Calculated properties

1. CO adsorbed on fluorinated rutile GeO2(110), with 5.6 terminal F and 5.6 bridging F per nm², coverage 0.93 per nm², intact: r2SCAN+rVV10 (remark: not checked against measurements; depends on the slab's thickness) adsorption energy (negative if bound) -0.17 eV